DFT results

Calculations on an O vacancy in amorphous InGaZnO4 (cooled at 270 K/ps) with HSE06 + transition-state theory with r2SCAN prefactors (remark: a learned potential made the glass; not checked against measurements) yield a std. dev. over samples of the defect's diffusion activation energy, q = +2, 100–400 °C of 0.27 eV.